Au3 Hf3 Ir2 (P-62m), Hf(Ir) (q = 0) defect, 24-atom simulation cell by PBEsol (remark: doubtful) => N(E) within ~0.4 eV of EF 0.594 states/eV per atom
TiTaNbRh (P4mm) by LDA => N(E) within ~0.4 eV of EF 0.831 states/eV per atom
Rh4 Sb3 Sr2 Y1 (P-4m2), Sb(i) (q = 0) defect, 30-atom simulation cell by r2SCAN+SOC => N(E) within ~0.4 eV of EF 0.569 states/eV per atom
Pd7Al (Fm-3m), neutral Pd vacancy (next to 2 Al and 10 Pd), 32-atom cell by HSE06 => N(E) within ~0.4 eV of EF 0.723 states/eV per atom
Mg2 Ru1 Sn1 (P63/mmc) by HSE03 (remark: doubtful: the average over energy may be far from the value at the Fermi level itself, and can even change the other way) => N(E) within ~0.4 eV of EF 0.526 states/eV per atom
Al4 Fe1 La1 (Pmma) by HSE06 => N(E) within ~0.4 eV of EF 0.426 states/eV per atom
As1 B1 Ba1 Ir2 (I4mm), Ge(As) defect, 1 out of 5 by vdW-DF-C09 => N(E) within ~0.4 eV of EF 0.365 states/eV per atom
Ni17 Si1 (C2/m), pair arrangement: intermediate by EV93 => N(E) within ~0.4 eV of EF 1.460 states/eV per atom, spin polarisation in the vicinity of the Fermi level -62.61 %, net μ_spin per cell 17.29 μB, maximum atom-resolved spin moment 0.648 μB
Ag3 Bi1 Te4 (C2/m), Bi(Ag) (q = 0) defect (site 2 of 2), 24-atom simulation cell by r2SCAN => N(E) within ~0.4 eV of EF 0.379 states/eV per atom
N4 Sc3 Zr1 (Cmmm), O(N) defect (next to 4 Sc and 2 Zr), 1 out of 16 by LDA => N(E) within ~0.4 eV of EF 0.183 states/eV per atom
C1 Si4 (C2/m), V(C) (q = 0) defect, 30-atom simulation cell by r2SCAN => N(E) within ~0.4 eV of EF 0.148 states/eV per atom
Hf2 Sn1 (Cmcm) by r2SCAN => N(E) within ~0.4 eV of EF 0.550 states/eV per atom
Mo2As2P (Imm2) by PBEsol => N(E) within ~0.4 eV of EF 0.269 states/eV per atom, ΔH_mix relative to Mo2P3 (P-6m2) and Mo2As3 (P-6m2) 33.65 meV/atom
C3 N4 Ti2 W5 (P3m1) by r2SCAN+SOC => N(E) within ~0.4 eV of EF 0.360 states/eV per atom
TiPdSi (P-62m), Mn substituting for Ti, 1 in 9 by PBEsol => N(E) within ~0.4 eV of EF 0.651 states/eV per atom, spin polarisation in the vicinity of the Fermi level 3.81 %, net μ_spin per cell 2.641 μB, maximum atom-resolved spin moment 3.133 μB
Cu1 Hf5 Sb3 (P63/mcm), V(Hf) (q = 0) defect (7-fold site), 36-atom simulation cell by HSE06 => N(E) within ~0.4 eV of EF 0.451 states/eV per atom
Ba2Mg4Sn3Sb (P-4m2), Bi substituting for Sb, 1 in 4 by BEEF-vdW (remark: doubtful) => N(E) within ~0.4 eV of EF 0.244 states/eV per atom
Au3 Cu1 In1 (P21/c) by r2SCAN => N(E) within ~0.4 eV of EF 0.263 states/eV per atom
Co1 Mo5 Ru8 (Cm) by GAM => N(E) within ~0.4 eV of EF 1.062 states/eV per atom
TaV2 Laves phase (Fd-3m), Au(V) defect, 1 out of 16 by PBEsol => N(E) within ~0.4 eV of EF 0.775 states/eV per atom
Al5 Ir4 Ta1 (P4/mmm) by r2SCAN+SOC => N(E) within ~0.4 eV of EF 0.245 states/eV per atom
Hf3Zr2Ge3 (P63/mcm), Ta substituting for Zr, 1 in 8 by r2SCAN+SOC => N(E) within ~0.4 eV of EF 0.478 states/eV per atom
Ir3 La2 Mn1 P4 (P-4m2), Mo(Mn) defect, 1 out of 4 by mBEEF => N(E) within ~0.4 eV of EF 0.414 states/eV per atom, spin polarisation in the vicinity of the Fermi level 3.40 %, net μ_spin per cell 11.61 μB, maximum atom-resolved spin moment 3.823 μB
Sc6Sn2S (P-3m1) by AM05 => N(E) within ~0.4 eV of EF 1.097 states/eV per atom